Computed values

formula & theory & remark & bond dissociation energy (BDE) at 0 K [eV] \\
\hline
loss of OH from CoCl(OH) to give CoCl in the gas phase & B2GP-PLYP-D3(BJ)//ωB97X-D3(BJ) & not checked against measurements; spin-contaminated; an electronic state is unsure & 4.53 \\
gas-phase dissociation SiF3(OMe) → SiF2(OMe) + F & ωB97M-V//ωB97X-D3(BJ) & not checked against measurements & 7.05 \\
gas-phase dissociation SiMe2(NHSiMe3) → SiMe2 + NHSiMe3 & CCSD(T)//ωB97X-D3(BJ) & not checked against measurements & 3.73 \\
loss of OH from HfCl$_{2}$(OH)$_{2}$ to give HfCl$_{2}$(OH) in the gas phase & B2GP-PLYP-D3(BJ)//ωB97X-D3(BJ) & not checked against measurements & 5.76 \\
gas-phase dissociation SiCl2(NEtMe) → SiCl2 + NEtMe & PBE0-D3(BJ)//ωB97X-D3(BJ) & not checked against measurements & 2.30 \\
the gas-phase dissociation BMeCl → BCl + CH3 & PBE0-D3(BJ)//ωB97X-D3(BJ) & not checked against measurements & 3.04 \\
gas-phase dissociation GeMe3(NHMe) → GeMe3 + NHMe & PBE0-D3(BJ)//ωB97X-D3(BJ) & not checked against measurements & 3.34 \\
loss of SH from Zr(SH)$_{2}$ to give Zr(SH) in the gas phase & r²SCAN-D4//ωB97X-D3(BJ) & not checked against measurements; a ground state's spin is unsure & 4.01 \\
the gas-phase dissociation GaMe3(AsH3) → GaMe3 + AsH3 & PBE0-D3(BJ)//ωB97X-D3(BJ) & not checked against measurements & 0.27 \\
gas-phase dissociation Ti(NMe2)2(OH)2 → Ti(NMe2)2(OH) + OH & ωB97M-V//ωB97X-D3(BJ) & not checked against measurements & 4.68 \\
removal of one hydrogen atom from an isolated CH$_{3}$I molecule to leave CH$_{2}$I & B2GP-PLYP-D3(BJ)//ωB97X-D3(BJ) & not checked against measurements & 4.21 \\
gas-phase dissociation SiMe2I → SiMe2 + I & ωB97M-V//ωB97X-D3(BJ) & not checked against measurements & 2.16 \\